First-principles data

* AuSb3Zr5 (space group P6_3/mcm, no. 193): r²SCAN occupation n_4d per Zr atom 3.3, zirconium 4d band centre (filled states only, Fermi level at zero) -2.11 eV, occupation n_5d per Au atom 9.5, gold 5d band centre (filled states only, Fermi level at zero) -5.40 eV, occupation n_5s per Sb atom 1.5, antimony 5s band centre (filled states only, Fermi level at zero) -10.33 eV
* C9H5N3S (space group P-1, no. 2): r2SCAN+rVV10 occupation n_3p per S atom 3.8, normalized first moment of the occupied S 3p projected density of states about the VBM -3.33 eV
* S4ScY3 (space group Cmmm, no. 65): r²SCAN occupation n_4d per Y atom 2.2, occupation n_3d per Sc atom 1.9, scandium 3d band centre (filled states only, Fermi level at zero) -3.25 eV, occupation n_3p per S atom 4.7, sulfur 3p band centre (filled states only, Fermi level at zero) -5.60 eV
* CsNO3Os (space group Pnma, no. 62): r²SCAN occupation n_5p per Cs atom 6.0, normalized first moment of the occupied Cs 5p projected density of states about the VBM -5.64 eV, occupation n_5d per Os atom 4.7, normalized first moment of the occupied Os 5d projected density of states about the VBM -4.86 eV, occupation n_2p per O atom 4.7, normalized first moment of the occupied O 2p projected density of states about the VBM -2.33 eV
* LaNiPdSbSn (space group P4/nmm, no. 129): r²SCAN occupation n_5d per La atom 2.2, lanthanum 5d band centre (filled states only, Fermi level at zero) -2.48 eV, occupation n_4f per La atom 0.2, lanthanum 4f band centre (filled states only, Fermi level at zero) -1.76 eV, occupation n_3d per Ni atom 8.9, nickel 3d band centre (filled states only, Fermi level at zero) -1.98 eV
* Sr2Cu3AgGe4 (space group P-4m2): r²SCAN occupation n_4p per Ge atom 3.4, germanium 4p band centre (filled states only, Fermi level at zero) -2.66 eV
* Ca2Ag3Al2 (space group C2/m): r²SCAN occupation n_4d per Ag atom 9.8, silver 4d band centre (filled states only, Fermi level at zero) -5.22 eV, occupation n_3p per Al atom 3.0, aluminum 3p band centre (filled states only, Fermi level at zero) -2.23 eV
* Cr2FeO24P6Ti3 (space group P1, no. 1): r2SCAN+U occupation n_3p per P atom 1.0, normalized first moment of the occupied P 3p projected density of states about the VBM -7.76 eV, occupation n_2p per O atom 5.0, normalized first moment of the occupied O 2p projected density of states about the VBM -5.55 eV
* Br3FMnTl2 (space group Immm, no. 71): r2SCAN+U+rVV10 occupation n_4p per Br atom 5.4, normalized first moment of the occupied Br 4p projected density of states about the VBM -2.05 eV, occupation n_2p per F atom 5.7, normalized first moment of the occupied F 2p projected density of states about the VBM -4.07 eV
* La2Pd2Ge (space group Immm): r²SCAN occupation n_4s per Ge atom 1.4, germanium 4s band centre (filled states only, Fermi level at zero) -8.47 eV, occupation n_4p per Ge atom 3.0, germanium 4p band centre (filled states only, Fermi level at zero) -2.29 eV
* langasite-type Ba3Ga3O14Si2Ta: r²SCAN occupation n_5d per Ta atom 2.3, normalized first moment of the occupied Ta 5d projected density of states about the VBM -3.13 eV, occupation n_3p per Si atom 0.9, normalized first moment of the occupied Si 3p projected density of states about the VBM -3.59 eV, occupation n_2p per O atom 5.1, normalized first moment of the occupied O 2p projected density of states about the VBM -1.95 eV
* La2Zn2Si (space group C2/m): r²SCAN occupation n_3p per Si atom 3.4, silicon 3p band centre (filled states only, Fermi level at zero) -2.25 eV
* CoEuNSi (space group P4/nmm, no. 129): r²SCAN occupation n_5d per Eu atom 1.4, europium 5d band centre (filled states only, Fermi level at zero) -3.37 eV, occupation n_4f per Eu atom 6.6, europium 4f band centre (filled states only, Fermi level at zero) -0.44 eV, occupation n_3d per Co atom 8.0, cobalt 3d band centre (filled states only, Fermi level at zero) -1.88 eV
* Sr3In2Ga9 (space group Immm): r²SCAN occupation n_4p per Ga atom 2.2, gallium 4p band centre (filled states only, Fermi level at zero) -3.11 eV
* Au4SbSn (space group C2/m, no. 12): r²SCAN occupation n_5d per Au atom 9.7, gold 5d band centre (filled states only, Fermi level at zero) -4.64 eV, occupation n_5s per Sn atom 1.8, tin 5s band centre (filled states only, Fermi level at zero) -6.99 eV, occupation n_5p per Sn atom 2.6, tin 5p band centre (filled states only, Fermi level at zero) -3.85 eV
* Al4Pd2Y3 (space group C2/m, no. 12): r²SCAN occupation n_4d per Y atom 2.0, yttrium 4d band centre (filled states only, Fermi level at zero) -2.21 eV, occupation n_4d per Pd atom 9.3, palladium 4d band centre (filled states only, Fermi level at zero) -3.34 eV, occupation n_3p per Al atom 2.3, aluminum 3p band centre (filled states only, Fermi level at zero) -2.31 eV
* InPdPt3 (space group Pnma, no. 62): r²SCAN occupation n_5p per In atom 2.1, indium 5p band centre (filled states only, Fermi level at zero) -4.53 eV
* LaAuSn (space group P63mc): r²SCAN occupation n_5d per La atom 2.1, lanthanum 5d band centre (filled states only, Fermi level at zero) -2.88 eV, occupation n_4f per La atom 0.2, lanthanum 4f band centre (filled states only, Fermi level at zero) -2.23 eV, occupation n_5d per Au atom 9.6, gold 5d band centre (filled states only, Fermi level at zero) -5.23 eV
* AgBi2GeTe4 (space group P2/m): r2SCAN+rVV10 occupation n_4d per Ag atom 9.9, silver 4d band centre (filled states only, Fermi level at zero) -4.76 eV, occupation n_6s per Bi atom 2.0, bismuth 6s band centre (filled states only, Fermi level at zero) -11.50 eV, occupation n_6p per Bi atom 2.7, bismuth 6p band centre (filled states only, Fermi level at zero) -3.95 eV
* CuMnTe2Tl (space group I-4m2, no. 119): r2SCAN+rVV10 occupation n_6s per Tl atom 1.9, normalized first moment of the occupied Tl 6s projected density of states about the VBM -5.50 eV, occupation n_6p per Tl atom 1.0, occupation n_3d per Cu atom 9.8, normalized first moment of the occupied Cu 3d projected density of states about the VBM -2.33 eV, occupation n_3d per Mn atom 5.5
* MgPd4SnZn2 (space group P4/mmm, no. 123): r²SCAN occupation n_5p per Sn atom 3.1, tin 5p band centre (filled states only, Fermi level at zero) -4.10 eV
* Al2Cu7Y3 (space group R-3m, no. 166): r²SCAN occupation n_4d per Y atom 2.3, yttrium 4d band centre (filled states only, Fermi level at zero) -2.21 eV, occupation n_3d per Cu atom 9.7, copper 3d band centre (filled states only, Fermi level at zero) -3.34 eV, occupation n_3p per Al atom 2.5, aluminum 3p band centre (filled states only, Fermi level at zero) -3.49 eV
* Au3GaMg (space group Pmmn, no. 59): r²SCAN occupation n_5d per Au atom 9.7, gold 5d band centre (filled states only, Fermi level at zero) -4.98 eV, occupation n_4s per Ga atom 1.5, gallium 4s band centre (filled states only, Fermi level at zero) -6.47 eV, occupation n_4p per Ga atom 2.5, gallium 4p band centre (filled states only, Fermi level at zero) -3.62 eV
* NaBa3RhO6 (space group R-3c): r²SCAN occupation n_5p per Ba atom 5.8, barium 5p band centre (filled states only, Fermi level at zero) -11.50 eV, occupation n_4d per Rh atom 6.7, rhodium 4d band centre (filled states only, Fermi level at zero) -4.23 eV, occupation n_2p per O atom 5.2, oxygen 2p band centre (filled states only, Fermi level at zero) -2.44 eV
* Ac2H2STe (space group P-3m1, no. 164): r²SCAN occupation n_6d per Ac atom 1.9, occupation n_5f per Ac atom 0.4, normalized first moment of the occupied Ac 5f projected density of states about the VBM -1.77 eV, occupation n_1s per H atom 1.1, normalized first moment of the occupied H 1s projected density of states about the VBM -1.79 eV, occupation n_5s per Te atom 1.6
* Al3MgNi6 (space group P2_1/m, no. 11): r²SCAN occupation n_3d per Ni atom 9.0, nickel 3d band centre (filled states only, Fermi level at zero) -2.09 eV, occupation n_3p per Al atom 2.5, aluminum 3p band centre (filled states only, Fermi level at zero) -4.42 eV
* ZnCr2O7 (space group P21): r²SCAN occupation n_3d per Zn atom 9.9, normalized first moment of the occupied Zn 3d projected density of states about the VBM -4.27 eV, occupation n_3d per Cr atom 3.9, normalized first moment of the occupied Cr 3d projected density of states about the VBM -3.70 eV, occupation n_2p per O atom 4.7, normalized first moment of the occupied O 2p projected density of states about the VBM -2.31 eV
* AuBa2Ge4Pd3 (space group P-4m2, no. 115): r²SCAN occupation n_4s per Ge atom 1.6, germanium 4s band centre (filled states only, Fermi level at zero) -8.38 eV, occupation n_4p per Ge atom 3.0, germanium 4p band centre (filled states only, Fermi level at zero) -2.77 eV
* AuHf2Ir (space group P4/mmm, no. 123): r²SCAN occupation n_5d per Hf atom 3.0, hafnium 5d band centre (filled states only, Fermi level at zero) -3.18 eV, occupation n_5d per Ir atom 7.9, iridium 5d band centre (filled states only, Fermi level at zero) -3.69 eV, occupation n_5d per Au atom 9.5, gold 5d band centre (filled states only, Fermi level at zero) -5.46 eV
* SiTeTi (space group P4/nmm, no. 129): r2SCAN+rVV10 occupation n_3d per Ti atom 3.0, titanium 3d band centre (filled states only, Fermi level at zero) -2.07 eV, occupation n_3p per Si atom 2.9, occupation n_5s per Te atom 1.8, tellurium 5s band centre (filled states only, Fermi level at zero) -11.47 eV, occupation n_5p per Te atom 4.4
* CaP2Pt2Y (space group P-3m1, no. 164): r²SCAN occupation n_4d per Y atom 2.0, yttrium 4d band centre (filled states only, Fermi level at zero) -3.28 eV, occupation n_5d per Pt atom 9.1, platinum 5d band centre (filled states only, Fermi level at zero) -3.81 eV, occupation n_3p per P atom 4.0, phosphorus 3p band centre (filled states only, Fermi level at zero) -3.86 eV
* BeCl4Na2 (space group Pnma, no. 62): r²SCAN occupation n_3p per Cl atom 5.5, normalized first moment of the occupied Cl 3p projected density of states about the VBM -1.10 eV